{"formula": "one adsorbed Al atom on an W(110) substrate", "case": "without surface reaction", "xc": "RPBE", "remark": "the same calculation in r2SCAN+rVV10 missed its lab check", "binding energy against the free atom (positive if bound) [eV]": 3.57}
{"formula": "a single Ir adatom on monolayer 1T-SnS2", "case": "including any reaction with the surface", "xc": "r2SCAN+rVV10", "remark": "this method missed its lab check; it reacts with the surface, and a lower structure may well be missing", "binding energy against the free atom (positive if bound) [eV]": 5.68}
{"formula": "isolated Ir adatom on single-layer WSe2", "case": "without surface reaction", "xc": "r2SCAN+rVV10", "remark": "this method missed its lab check", "binding energy against the free atom (positive if bound) [eV]": 2.54}
{"formula": "isolated Ir atom on TiN(111) capped with a complete layer of F on the lattice sites of the next N layer", "case": "reacted surface configurations included", "xc": "RPBE", "remark": "the same calculation in r2SCAN+rVV10 missed its lab check; it reacts with the surface, and a lower structure may well be missing; an idealized termination", "binding energy against the free atom (positive if bound) [eV]": 4.07}